Simulation summary

otherwise Cl-passivated Si(001)-2×1 surface, reaction GaCl3(g) → GaCl2* + Cl* (dissociative adsorption) at the two atoms of one dimer (bare Si and bare Si), 2.36 nm² cell by r²SCAN+rVV10 (remark: the saddle may be that of another motion) -> TS distance between the Ga and Si atoms that become bonded 4.13 Å, TS distance between the Cl and Si atoms that become bonded 2.47 Å, TS bond length of the Ga–Cl bond that is cleaved 2.19 Å, lower bound on the TS imaginary frequency 25 cm^-1